the aqueous reaction HF + Si(OH)2(OSiH3)2 → H2O + SiF(OH)(OSiH3)2, undissociated molecules at 1 mol/L in pure water, no explicit solvent by r2SCAN-D4/SMD//B3LYP-D4 (remark: checked against only a few measurements; the continuum hydrates HF too weakly) => reaction Gibbs energy ΔrG at 25 °C -32.9 kJ/mol
aqueous reaction HF + H10OSi5 (SMILES O[SiH]1[SiH2][SiH2][SiH2][SiH2]1) → SiHF(OH)(SiH2SiH2SiH2SiH3), non-ionized species at 1 mol·L⁻¹ in pure water, solvent not modeled explicitly by ωB97M-V/SMD//B3LYP-D4 (remark: checked against only a few measurements; the continuum hydrates HF too weakly) => reaction Gibbs energy ΔrG at 25 °C -123.9 kJ/mol, electronic reaction energy ΔE -157.0 kJ/mol
the aqueous reaction NH2OH + Si(OH)(SiH3)3 → Si(OH)(ONH2)(SiH3)2 + SiH4, undissociated molecules at 1 mol/L in pure water, no explicit solvent by ωB97M-V/SMD//B3LYP-D4 (remark: checked against only a few measurements) => reaction Gibbs energy ΔrG at 25 °C -92.2 kJ/mol, electronic reaction energy ΔE -88.9 kJ/mol
the aqueous reaction HCl + Ge(OH)3(NHGe(OH)3) → Ge(OH)3(NH2) + GeCl(OH)3, undissociated molecules at 1 mol/L in pure water, no explicit solvent by LC-ωPBE-D3(BJ)/SMD//B3LYP-D4 (remark: checked against only a few measurements) => reaction Gibbs energy ΔrG at 25 °C -44.3 kJ/mol
transformation of Ge(OH)3(NHGe(OH)3) into Ge(OH)3(NH2) and GeF(OH)3 by reaction with HF under aqueous conditions, non-ionized species at 1 mol·L⁻¹ in pure water, solvent not modeled explicitly by ωB97M-V/C-PCM//B3LYP-D4 (remark: checked against only a few measurements) => reaction Gibbs energy ΔrG at 25 °C -42.0 kJ/mol
the aqueous reaction HF + SiF3(GeH3) → SiF4 + GeH4, undissociated molecules at 1 mol/L in pure water, no explicit solvent by ωB97M-V/C-PCM//B3LYP-D4 (remark: checked against only a few measurements) => reaction Gibbs energy ΔrG at 25 °C -119.3 kJ/mol
conversion of CH3C(O)OOH and SiHF(SiH3)2 to CH3COOH and SiHF(SiH3)(OSiH3) in an aqueous medium, non-ionized species at 1 mol·L⁻¹ in pure water, solvent not modeled explicitly by PBE0-D3(BJ)/SMD//B3LYP-D4 (remark: checked against only a few measurements) => reaction Gibbs energy ΔrG at 25 °C -501.8 kJ/mol
the aqueous reaction H2O2 + Si(OH)3(NHSiH3) → SiH3(NH2) + Si(OH)3(OOH), undissociated molecules at 1 mol/L in pure water, no explicit solvent by DLPNO-CCSD(T)/CBS//B3LYP-D4 plus ωB97M-V/SMD solvation (remark: checked against only a few measurements) => reaction Gibbs energy ΔrG at 25 °C -13.6 kJ/mol
conversion of H2O2 and Ge(SiH3)3(SiH2OH) to H2O and Ge(SiH3)3(OSiH2OH) in an aqueous medium, non-ionized species at 1 mol·L⁻¹ in pure water, solvent not modeled explicitly by ωB97M-V/SMD//B3LYP-D4 (remark: checked against only a few measurements) => reaction Gibbs energy ΔrG at 25 °C -432.9 kJ/mol, electronic reaction energy ΔE -448.3 kJ/mol
conversion of Br2 and Te(GeH3)(GeH2OH) to TeBr(GeH3) and GeH2Br(OH) in an aqueous medium, non-ionized species at 1 mol·L⁻¹ in pure water, solvent not modeled explicitly by ωB97M-V/SMD//B3LYP-D4 (remark: checked against only a few measurements) => reaction Gibbs energy ΔrG at 25 °C -151.3 kJ/mol, electronic reaction energy ΔE -146.2 kJ/mol
aqueous-phase reaction of H3PO4 with GeCl(OH)2(OGeH3) to form P(O)(OH)2(OGeCl(OH)2) and GeH3(OH), non-ionized species at 1 mol·L⁻¹ in pure water, solvent not modeled explicitly by LC-ωPBE-D3(BJ)/SMD//B3LYP-D4 (remark: checked against only a few measurements) => reaction Gibbs energy ΔrG at 25 °C 7.7 kJ/mol
aqueous-phase reaction of Zn(OH)(OGa(OH)2(H2O))(H2O)2 with HCl to give GaCl(OH)2(H2O) and Zn(OH)2(H2O)2, non-ionized species at 1 mol·L⁻¹ in pure water, solvent not modeled explicitly by PBE0-D3(BJ)/SMD//B3LYP-D4 (remark: checked against only a few measurements) => reaction Gibbs energy ΔrG at 25 °C 2.3 kJ/mol
reaction H3PO4 + Si(OH)3(OAl(OH)2(H2O)) → P(O)(OH)2(OAl(OH)2(H2O)) + Si(OH)4 in water, non-ionized species at 1 mol·L⁻¹ in pure water, solvent not modeled explicitly by ωB97M-V/C-PCM//B3LYP-D4 (remark: checked against only a few measurements) => reaction Gibbs energy ΔrG at 25 °C -20.3 kJ/mol
conversion of H2O2 and SiH(OH)3 to H2O and Si(OH)4 in an aqueous medium, non-ionized species at 1 mol·L⁻¹ in pure water, solvent not modeled explicitly by ωB97M-V/SMD//B3LYP-D4 (remark: checked against only a few measurements) => reaction Gibbs energy ΔrG at 25 °C -445.9 kJ/mol, electronic reaction energy ΔE -464.2 kJ/mol
the aqueous reaction H3PO4 + Sn(OH)3(OSi(OH)3) → Si(OH)3(OP(O)(OH)2) + Sn(OH)4, undissociated molecules at 1 mol/L in pure water, no explicit solvent by PBE0-D3(BJ)/SMD//B3LYP-D4 (remark: checked against only a few measurements) => reaction Gibbs energy ΔrG at 25 °C 1.2 kJ/mol
reaction of Si(OH)3(OAs(OH)2) with H3PO4 in water to give Si(OH)3(OP(O)(OH)2) and As(OH)3, non-ionized species at 1 mol·L⁻¹ in pure water, solvent not modeled explicitly by DLPNO-CCSD(T)/CBS//B3LYP-D4 plus ωB97M-V/SMD solvation (remark: checked against only a few measurements) => reaction Gibbs energy ΔrG at 25 °C -1.6 kJ/mol
transformation of Hf(OH)3(OAl(OH)2(H2O)) into Al(OH)3(H2O) and HfCl(OH)3 by reaction with HCl under aqueous conditions, non-ionized species at 1 mol·L⁻¹ in pure water, solvent not modeled explicitly by ωB97M-V/C-PCM//B3LYP-D4 (remark: checked against only a few measurements) => reaction Gibbs energy ΔrG at 25 °C -24.8 kJ/mol
aqueous-phase reaction of In(OH)2(OInF(OH)(H2O))(H2O) with H2O2 to give InF(OH)(OOH)(H2O) and In(OH)3(H2O), non-ionized species at 1 mol·L⁻¹ in pure water, solvent not modeled explicitly by PBE0-D3(BJ)/SMD//B3LYP-D4 (remark: checked against only a few measurements) => reaction Gibbs energy ΔrG at 25 °C 52.4 kJ/mol
aqueous reaction CH6O6Si4 (SMILES C[Si]12O[SiH]3O[SiH](O[SiH](O3)O1)O2) + H3PO4 → CH9O10PSi4 (SMILES C[Si]1(OP(=O)(O)O)O[SiH]2O[SiH](O)O[SiH](O2)O1), non-ionized species at 1 mol·L⁻¹ in pure water, solvent not modeled explicitly by PBE0-D3(BJ)/SMD//B3LYP-D4 (remark: checked against only a few measurements) => reaction Gibbs energy ΔrG at 25 °C -55.3 kJ/mol
conversion of H2O2 and GeF2(SiH3)2 to H2O and GeF2(SiH3)(OSiH3) in an aqueous medium, non-ionized species at 1 mol·L⁻¹ in pure water, solvent not modeled explicitly by ωB97M-V/SMD//B3LYP-D4 (remark: checked against only a few measurements) => reaction Gibbs energy ΔrG at 25 °C -449.4 kJ/mol, electronic reaction energy ΔE -465.0 kJ/mol
transformation of Zr(OH)3(NHZr(OH)3) into Zr(OH)3(NH2) and Zr(OH)4 by reaction with H2O under aqueous conditions, non-ionized species at 1 mol·L⁻¹ in pure water, solvent not modeled explicitly by PBE0-D3(BJ)/SMD//B3LYP-D4 (remark: checked against only a few measurements) => reaction Gibbs energy ΔrG at 25 °C -70.0 kJ/mol
conversion of Si(CH3)(OSiH3)3 and H2O to CH4 and Si(OH)(OSiH3)3 in an aqueous medium, non-ionized species at 1 mol·L⁻¹ in pure water, solvent not modeled explicitly by DLPNO-CCSD(T)/CBS//B3LYP-D4 plus ωB97M-V/SMD solvation (remark: checked against only a few measurements) => reaction Gibbs energy ΔrG at 25 °C -96.8 kJ/mol
H3PO4 + Si(OH)3(CH2SiH3) reaction leading to SiH3(CH3) + Si(OH)3(OP(O)(OH)2) in an aqueous medium, non-ionized species at 1 mol·L⁻¹ in pure water, solvent not modeled explicitly by LC-ωPBE-D3(BJ)/SMD//B3LYP-D4 (remark: checked against only a few measurements) => reaction Gibbs energy ΔrG at 25 °C -83.9 kJ/mol
the aqueous reaction S(O)2(OH)(OOH) + Si(OH)2(SiH3)2 → H2SO4 + Si(OH)2(SiH3)(OSiH3), undissociated molecules at 1 mol/L in pure water, no explicit solvent by DLPNO-CCSD(T)/CBS//B3LYP-D4 plus ωB97M-V/SMD solvation (remark: checked against only a few measurements) => reaction Gibbs energy ΔrG at 25 °C -575.8 kJ/mol
aqueous reaction H2O + H16O2Si10 (SMILES O[Si]1(O)[SiH]2[SiH2][SiH]3[SiH2][SiH]([SiH2]2)[SiH2][SiH]1[SiH2]3) → H18O3Si10 (SMILES O[Si](O)(O)[SiH]1[SiH2][SiH]2[SiH2][SiH2][SiH2][SiH]([SiH2]2)[SiH2]1), non-ionized species at 1 mol·L⁻¹ in pure water, solvent not modeled explicitly by ωB97M-V/SMD//B3LYP-D4 (remark: checked against only a few measurements) => reaction Gibbs energy ΔrG at 25 °C -79.0 kJ/mol, electronic reaction energy ΔE -101.0 kJ/mol
the aqueous reaction Si(NH2)3(OSiH3) + H3PO4 → Si(NH2)3(OP(O)(OH)2) + SiH3(OH), undissociated molecules at 1 mol/L in pure water, no explicit solvent by ωB97M-V/SMD//B3LYP-D4 (remark: checked against only a few measurements) => reaction Gibbs energy ΔrG at 25 °C -27.8 kJ/mol, electronic reaction energy ΔE -39.9 kJ/mol
reaction of Ta(O)(OH)2(NHTa(O)(OH)2) with H3PO4 in water to give Ta(O)(OH)2(OP(O)(OH)2) and Ta(O)(OH)2(NH2), non-ionized species at 1 mol·L⁻¹ in pure water, solvent not modeled explicitly by DLPNO-CCSD(T)/CBS//B3LYP-D4 plus ωB97M-V/SMD solvation (remark: checked against only a few measurements) => reaction Gibbs energy ΔrG at 25 °C -60.8 kJ/mol
H3PO4 + Si(OH)3(NHSiH3) reaction leading to SiH3(NH2) + Si(OH)3(OP(O)(OH)2) in an aqueous medium, non-ionized species at 1 mol·L⁻¹ in pure water, solvent not modeled explicitly by DLPNO-CCSD(T)/CBS//B3LYP-D4 plus ωB97M-V/SMD solvation (remark: checked against only a few measurements) => reaction Gibbs energy ΔrG at 25 °C -30.6 kJ/mol
aqueous reaction H13FSi9 (SMILES F[Si]12[SiH2][SiH]3[SiH2][SiH]([SiH2][SiH]1[SiH2]3)[SiH2]2) + H2O → H15FOSi9 (SMILES O[Si]1(F)[SiH2][SiH]2[SiH2][SiH2][SiH2][SiH]([SiH2]2)[SiH2]1), non-ionized species at 1 mol·L⁻¹ in pure water, solvent not modeled explicitly by DLPNO-CCSD(T)/CBS//B3LYP-D4 plus ωB97M-V/SMD solvation (remark: checked against only a few measurements) => reaction Gibbs energy ΔrG at 25 °C -67.1 kJ/mol
aqueous reaction H2O + Sc(OH)2(OSc(OH)2(H2O))(H2O) → Sc(OH)3(H2O) + Sc(OH)3(H2O), non-ionized species at 1 mol·L⁻¹ in pure water, solvent not modeled explicitly by PBE0-D3(BJ)/SMD//B3LYP-D4 (remark: checked against only a few measurements) => reaction Gibbs energy ΔrG at 25 °C 41.7 kJ/mol
reaction H3PO4 + Sn(OH)3(OIn(OH)2(H2O)) → P(O)(OH)2(OIn(OH)2(H2O)) + Sn(OH)4 in water, non-ionized species at 1 mol·L⁻¹ in pure water, solvent not modeled explicitly by PBE0-D3(BJ)/SMD//B3LYP-D4 (remark: checked against only a few measurements) => reaction Gibbs energy ΔrG at 25 °C -45.0 kJ/mol
aqueous reaction H3PO4 + H9N3O2Si3 (SMILES O[Si]1(O)N[SiH2]N[SiH2]N1) → Si(OH)2(OP(O)(OH)2)(NHSiH2NHSiH2NH2), non-ionized species at 1 mol·L⁻¹ in pure water, solvent not modeled explicitly by LC-ωPBE-D3(BJ)/SMD//B3LYP-D4 (remark: checked against only a few measurements) => reaction Gibbs energy ΔrG at 25 °C -63.8 kJ/mol